Computed values

Task: estimate the r2SCAN+rVV10 result for a top Pb atom (originally bonded to 7 F) carrying 2 acac (the surface has 2 F fewer) on PbF₂(111) in the β phase (surface area of 1.35 nm² per cell) (remark: a state may be metastable).
Answer: Bader atomic charge of Pb 1.59 e, net Bader charge of all ligands -1.56 e, outward atomic displacement of Pb 0.04 Å, shortest bond length between the Pb atom and the surface 2.38 Å and number of bonds anchoring the lead atom to the surface that remain 2

Q: What does r2SCAN+rVV10 give for Pb_{Sb} in stibnite antimony trisulfide (substitutional on Wyckoff letter c (multiplicity 4), sulfur coordination number 6, mean neighbour distance 2.84 Å)?
A: The Q_Bader(Pb), q = +1 is 1.11 e and the Q_Bader(Pb), q = -1 is 1.06 e.